Calculated properties

| Compound | Space group | Method | E_form [eV/atom] |
|---|---|---|---|
| Ir4RhW5 | P4/mmm, no. 123 | r2SCAN | -0.27 |
| AgRhBa6 | R-3, no. 148 | r2SCAN | -0.18 |
| Ga2Zn15La2 | R-3m, no. 166 | r2SCAN | -0.30 |
| IrLaF7 | P2_1/c, no. 14 | r2SCAN | -2.91 |
| KI2 | C2/m, no. 12 | r2SCAN+rVV10 | -1.11 |
| Bi2Pb3Po2S4 | R-3m, no. 166 | r2SCAN+rVV10 | -0.48 |
| GaAu6Y | C2/m, no. 12 | r2SCAN | -0.39 |
| PtLiF5 | C2/c, no. 15 | r2SCAN | -1.98 |
| Sn2Ru2LaCa | P4mm, no. 99 | r2SCAN | -0.53 |
| Na2MnCO7S | P2_1/m, no. 11 | r2SCAN+U | -1.91 |
| MoUCdO6 | P4_2nm, no. 102 | r2SCAN+U | -2.37 |
| Zn3Rh5 | Cmmm, no. 65 | r2SCAN | -0.23 |
| Rh2SiBi | Pmc2_1, no. 26 | r2SCAN | -0.40 |
| Mn3CdI8 | R-3m, no. 166 | r2SCAN+U+rVV10 | -0.81 |
| ErP5O14 | Pnma | r2SCAN | -2.54 |
| CuLi2I4 | P-42m, no. 111 | r2SCAN+rVV10 | -0.77 |
| HfSnP2O8 | C2/m, no. 12 | r2SCAN | -2.59 |
| CaY2Cu3 | P4/mmm | r2SCAN | -0.15 |
| InAg15Mg4 | P4/mmm, no. 123 | r2SCAN | -0.11 |
| SrErNpO6 | P-31c | r2SCAN | -3.21 |
| AlPSe4 | P222, no. 16 | r2SCAN+rVV10 | -0.44 |
| Ra2AlCmO5 | P2_1/m, no. 11 | r2SCAN | -3.15 |
| SrMg2P2O8 | P-3, no. 147 | r2SCAN | -2.93 |
| W3Y2Si4 | P2_1/c, no. 14 | r2SCAN | -0.54 |